DFT results

Q: What does MACE-MPA-0 (machine-learned potential) give for Pt2Pd12CdAg in I4/mmm, no. 139?
A: The bulk modulus B0 is 149 GPa.